At the r2SCAN on HSE06 geometries level, a substitutional In impurity paired with a substitutional In impurity in diamond cubic silicon (space group Fd-3m) (charge -1, spin 1/2, about D3d symmetry, nucleus: Si with 4 Si at 2.33 to 2.36 Å, 3.92 Å from the atom with the most spin, mean of 12 alike) (remark: the isotropic part lacks core polarization) shows an isotropic hyperfine interaction with the ²⁹Si nucleus of 0.22 MHz and an axial component b of the ²⁹Si hyperfine tensor (A∥ = a + 2b) of 0.15 MHz.